With r²SCAN, we obtain for H_i in a-In-Ga-Zn-O (In:Ga:Zn = 2:3:1) (charge -1, as a hydroxyl whose O is bonded to Zn at 2.01 Å, Ga at 2.16 Å, In at 2.31 Å, with the next O 2.56 Å from H) (remark: a learned potential made the glass; this method's wavenumbers just missed their lab check) a harmonic O-H stretching frequency of 3657 cm-1, a d_O-H of 0.967 Å and a Bader charge of H of 0.52 e.
Calculations on H interstitial in amorphous Ga-Zn-O (Ga:Zn = 1:1) (charge +1, as a hydroxyl whose O is bonded to Ga at 1.90 Å, Zn at 2.02 Å, with the next O 1.85 Å from H) with r²SCAN (remark: a learned potential made the glass; this method's wavenumbers just missed their lab check) yield a harmonic O-H stretching frequency of 3569 cm-1, a d_O-H of 0.973 Å and a Bader charge of H of 0.60 e.
With r²SCAN, we obtain for amorphous Ga2O3 containing an H_i defect (charge +1, as a hydroxyl whose O is bonded to Ga at 1.87 Å, Ga at 1.95 Å, with the next O 1.64 Å from H) (remark: a learned potential made the glass; this method's wavenumbers just missed their lab check) a harmonic O-H stretching frequency of 2942 cm-1, a d_O-H of 1.002 Å and a Bader charge of H of 0.63 e.
Calculations on interstitial H in amorphous Ga-Zn oxide (Ga:Zn = 2:1) (charge +1, as a hydroxyl whose O is bonded to Ga at 1.89 Å, Ga at 1.89 Å, with the next O 1.45 Å from H) with r²SCAN (remark: a learned potential made the glass; this method's wavenumbers just missed their lab check) yield a harmonic O-H stretching frequency of 2240 cm-1, a d_O-H of 1.048 Å and a Bader charge of H of 0.63 e.
With r²SCAN, we obtain for H interstitial in amorphous Ga-Zn-O (Ga:Zn = 1:5) (charge -1, as a hydroxyl whose O is bonded to Zn at 2.00 Å, Zn at 2.01 Å, Zn at 2.04 Å, with the next O 2.38 Å from H) (remark: a learned potential made the glass; this method's wavenumbers just missed their lab check) a harmonic O-H stretching frequency of 3515 cm-1, a d_O-H of 0.975 Å and a Bader charge of H of 0.55 e.
With r²SCAN, we obtain for H_i in a-In-Ga-Zn-O (In:Ga:Zn = 2:2:1) (charge +1, as a hydroxyl whose O is bonded to In at 2.09 Å, In at 2.28 Å, with the next O 1.81 Å from H) (remark: a learned potential made the glass; this method's wavenumbers just missed their lab check) a harmonic O-H stretching frequency of 3497 cm-1, a d_O-H of 0.977 Å and a Bader charge of H of 0.59 e.
With r²SCAN, we obtain for H_i in a-In-Ga-Zn-O (In:Ga:Zn = 4:2:3) (charge -1, as a hydroxyl whose O is bonded to Ga at 1.90 Å, Zn at 1.96 Å, with the next O 2.02 Å from H) (remark: a learned potential made the glass; this method's wavenumbers just missed their lab check) a harmonic O-H stretching frequency of 3448 cm-1, a d_O-H of 0.981 Å and a Bader charge of H of 0.61 e.
With r²SCAN, we obtain for H interstitial in amorphous In-Zn-O (In:Zn = 2:1) (charge -1, as a hydroxyl whose O is bonded to Zn at 1.98 Å, In at 2.09 Å, In at 2.52 Å, with the next O 1.74 Å from H) (remark: a learned potential made the glass; this method's wavenumbers just missed their lab check) a harmonic O-H stretching frequency of 3442 cm-1, a d_O-H of 0.977 Å and a Bader charge of H of 0.60 e.
With r²SCAN, we obtain for H interstitial in amorphous Ga-Zn-O (Ga:Zn = 1:2) (charge +1, as a hydroxyl whose O is bonded to Ga at 1.91 Å, Zn at 2.02 Å, with the next O 1.89 Å from H) (remark: a learned potential made the glass; this method's wavenumbers just missed their lab check) a harmonic O-H stretching frequency of 3361 cm-1, a d_O-H of 0.984 Å and a Bader charge of H of 0.61 e.
Calculations on H interstitial in amorphous InGaZnO4 (cooling rate 270 K/ps) (charge -1, as a hydroxyl whose O is bonded to Zn at 1.95 Å, Zn at 2.24 Å, In at 2.25 Å, with the next O 2.42 Å from H) with r²SCAN (remark: a learned potential made the glass; this method's wavenumbers just missed their lab check) yield a harmonic O-H stretching frequency of 3644 cm-1, a d_O-H of 0.967 Å and a Bader charge of H of 0.53 e.
With r²SCAN, we obtain for H_i in a-In-Ga-Zn-O (In:Ga:Zn = 3:1:1) (charge -1, as a hydroxyl whose O is bonded to Zn at 1.88 Å, In at 2.19 Å, with the next O 1.94 Å from H) (remark: a learned potential made the glass; this method's wavenumbers just missed their lab check) a harmonic O-H stretching frequency of 3602 cm-1, a d_O-H of 0.973 Å and a Bader charge of H of 0.60 e.
Calculations on H interstitial in amorphous In-Ga-O (In:Ga = 3:1) (charge +1, as a hydroxyl whose O is bonded to Ga at 1.97 Å, In at 2.13 Å, In at 2.60 Å, with the next O 1.94 Å from H) with r²SCAN (remark: a learned potential made the glass; this method's wavenumbers just missed their lab check) yield a harmonic O-H stretching frequency of 3317 cm-1, a d_O-H of 0.988 Å and a Bader charge of H of 0.62 e.
Calculations on H_i in a-In-Ga-Zn-O (In:Ga:Zn = 1:1:4) (charge +1, as a hydroxyl whose O is bonded to Ga at 1.92 Å, Zn at 2.00 Å, In at 2.35 Å, with the next O 1.69 Å from H) with r²SCAN (remark: a learned potential made the glass; this method's wavenumbers just missed their lab check) yield a harmonic O-H stretching frequency of 2921 cm-1, a d_O-H of 1.008 Å and a Bader charge of H of 0.63 e.
Calculations on interstitial H in amorphous In-Zn oxide (In:Zn = 1:5) (charge +1, as a hydroxyl whose O is bonded to Zn at 2.03 Å, In at 2.24 Å, In at 2.26 Å, with the next O 1.58 Å from H) with r²SCAN (remark: a learned potential made the glass; this method's wavenumbers just missed their lab check) yield a harmonic O-H stretching frequency of 2790 cm-1, a d_O-H of 1.011 Å and a Bader charge of H of 0.61 e.
Calculations on H_i in a-In-Ga-Zn-O (In:Ga:Zn = 1:4:1) (charge +1, as a hydroxyl whose O is bonded to Ga at 1.83 Å, Zn at 2.01 Å, with the next O 1.56 Å from H) with r²SCAN (remark: a learned potential made the glass; this method's wavenumbers just missed their lab check) yield a harmonic O-H stretching frequency of 2839 cm-1, a d_O-H of 1.008 Å and a Bader charge of H of 0.63 e.
Calculations on H interstitial in amorphous In-Ga-O (In:Ga = 2:1) (charge +1, as a hydroxyl whose O is bonded to Ga at 1.93 Å, In at 2.21 Å, Ga at 2.34 Å, with the next O 1.82 Å from H) with r²SCAN (remark: a learned potential made the glass; this method's wavenumbers just missed their lab check) yield a harmonic O-H stretching frequency of 3367 cm-1, a d_O-H of 0.983 Å and a Bader charge of H of 0.61 e.
Calculations on H_i in a-In-Ga-Zn-O (In:Ga:Zn = 2:1:1) (charge -1, as a hydroxyl whose O is bonded to Zn at 1.91 Å, Zn at 2.00 Å, with the next O 1.69 Å from H) with r²SCAN (remark: a learned potential made the glass; this method's wavenumbers just missed their lab check) yield a harmonic O-H stretching frequency of 3353 cm-1, a d_O-H of 0.979 Å and a Bader charge of H of 0.60 e.
With r²SCAN, we obtain for H_i in a-In-Ga-Zn-O (In:Ga:Zn = 5:1:3) (charge +1, as a hydroxyl whose O is bonded to In at 2.21 Å, In at 2.24 Å, In at 2.37 Å, with the next O 1.78 Å from H) (remark: a learned potential made the glass; this method's wavenumbers just missed their lab check) a harmonic O-H stretching frequency of 3198 cm-1, a d_O-H of 0.992 Å and a Bader charge of H of 0.61 e.
With r²SCAN, we obtain for H_i in a-In-Ga-Zn-O (In:Ga:Zn = 1:1:2) (charge +1, as a hydroxyl whose O is bonded to Zn at 2.13 Å, In at 2.17 Å, In at 2.39 Å, with the next O 1.58 Å from H) (remark: a learned potential made the glass; this method's wavenumbers just missed their lab check) a harmonic O-H stretching frequency of 2694 cm-1, a d_O-H of 1.019 Å and a Bader charge of H of 0.62 e.
Calculations on H_i in a-In-Ga-Zn-O (In:Ga:Zn = 3:2:1) (charge +1, as a hydroxyl whose O is bonded to Ga at 1.90 Å, In at 2.21 Å, with the next O 1.97 Å from H) with r²SCAN (remark: a learned potential made the glass; this method's wavenumbers just missed their lab check) yield a harmonic O-H stretching frequency of 3538 cm-1, a d_O-H of 0.976 Å and a Bader charge of H of 0.61 e.
With r²SCAN, we obtain for H interstitial in amorphous In-Zn-O (In:Zn = 1:3) (charge -1, as a hydroxyl whose O is bonded to Zn at 1.96 Å, Zn at 2.06 Å, In at 2.27 Å, with the next O 1.59 Å from H) (remark: a learned potential made the glass; this method's wavenumbers just missed their lab check) a harmonic O-H stretching frequency of 2886 cm-1, a d_O-H of 1.007 Å and a Bader charge of H of 0.61 e.
Calculations on H interstitial in amorphous In-Si-O (In:Si = 5:1) (charge -1, as a hydroxyl whose O is bonded to In at 2.16 Å, In at 2.19 Å, In at 2.29 Å, with the next O 1.54 Å from H) with r²SCAN (remark: a learned potential made the glass; this method's wavenumbers just missed their lab check) yield a harmonic O-H stretching frequency of 2637 cm-1, a d_O-H of 1.021 Å and a Bader charge of H of 0.62 e.
With r²SCAN, we obtain for H_i in a-In-Ga-Zn-O (In:Ga:Zn = 1:3:6) (charge +1, as a hydroxyl whose O is bonded to Zn at 1.97 Å, Zn at 2.07 Å, In at 2.34 Å, with the next O 1.77 Å from H) (remark: a learned potential made the glass; this method's wavenumbers just missed their lab check) a harmonic O-H stretching frequency of 3180 cm-1, a d_O-H of 0.993 Å and a Bader charge of H of 0.60 e.
Calculations on H_i in a-In-Sn-Zn-O (In:Sn:Zn = 3:1:2) (charge +1, as a hydroxyl whose O is bonded to In at 2.16 Å, In at 2.36 Å, with the next O 2.09 Å from H) with r²SCAN (remark: a learned potential made the glass; this method's wavenumbers just missed their lab check) yield a harmonic O-H stretching frequency of 3541 cm-1, a d_O-H of 0.978 Å and a Bader charge of H of 0.60 e.
With r²SCAN, we obtain for H_i in a-In-Ga-Zn-O (In:Ga:Zn = 10:1:1) (charge -1, as a hydroxyl whose O is bonded to In at 2.20 Å, In at 2.22 Å, In at 2.25 Å, with the next O 1.96 Å from H) (remark: a learned potential made the glass; this method's wavenumbers just missed their lab check) a harmonic O-H stretching frequency of 3634 cm-1, a d_O-H of 0.971 Å and a Bader charge of H of 0.58 e.
Calculations on H_i in a-In-Ga-Zn-O (In:Ga:Zn = 5:1:6) (charge +1, as a hydroxyl whose O is bonded to In at 2.14 Å, In at 2.20 Å, Zn at 2.47 Å, with the next O 1.73 Å from H) with r²SCAN (remark: a learned potential made the glass; this method's wavenumbers just missed their lab check) yield a harmonic O-H stretching frequency of 3130 cm-1, a d_O-H of 0.994 Å and a Bader charge of H of 0.61 e.
With r²SCAN, we obtain for interstitial H in amorphous In-Ga-Sn-Zn oxide (In:Ga:Sn:Zn = 2:1:1:2) (charge +1, as a hydroxyl whose O is bonded to Zn at 1.99 Å, Zn at 2.03 Å, In at 2.33 Å, with the next O 1.67 Å from H) (remark: a learned potential made the glass; this method's wavenumbers just missed their lab check) a harmonic O-H stretching frequency of 3129 cm-1, a d_O-H of 0.994 Å and a Bader charge of H of 0.62 e.
Calculations on H_i in a-In-Ga-Zn-O (In:Ga:Zn = 1:2:1) (charge +1, as a hydroxyl whose O is bonded to Ga at 1.88 Å, In at 2.21 Å, with the next O 1.65 Å from H) with r²SCAN (remark: a learned potential made the glass; this method's wavenumbers just missed their lab check) yield a harmonic O-H stretching frequency of 3038 cm-1, a d_O-H of 1.000 Å and a Bader charge of H of 0.62 e.
Calculations on interstitial H in amorphous In-Ga oxide (In:Ga = 1:1) (charge +1, as a hydroxyl whose O is bonded to Ga at 2.10 Å, In at 2.19 Å, In at 2.28 Å, with the next O 2.02 Å from H) with r²SCAN (remark: a learned potential made the glass; this method's wavenumbers just missed their lab check) yield a harmonic O-H stretching frequency of 3560 cm-1, a d_O-H of 0.975 Å and a Bader charge of H of 0.60 e.